Q: What does r2SCAN give for orthorhombic SiO₂ (space group Ibam, No. 72)?
A: The net magnetic moment μ is 0.00 μB/atom.

Q: What does r2SCAN give for orthorhombic RuTi₁₁Pb₁₂O₃₅F (space group Fmm2, No. 42) (remark: the magnetic order is undecided)?
A: The net magnetic moment μ is 0.02 μB/atom.

Task: estimate the r2SCAN result for trigonal Ga₃InTa₁₂C₈Sb (space group P3m1, No. 156).
Answer: net magnetic moment μ 0.00 μB/atom

Q: What does r2SCAN+rVV10 give for monoclinic Cu₂S (space group P2₁, No. 4)?
A: The net magnetic moment μ is 0.00 μB/atom.